Computed values

| formula | system | functional | remark | nearest-neighbour Rh–C distance across the interface [Å] | nearest-neighbour Rh–Si distance across the interface [Å] |
|---|---|---|---|---|---|
| coincidence interface of Rh(111) with Si-terminated 3C-SiC(111) | near-coincidence 4:3 cell, rotated through 30°, SiC layer under 0.7% and 0.7% in-plane strain | DFT (r2SCAN) | an idealized interface | 2.60 | 2.37 |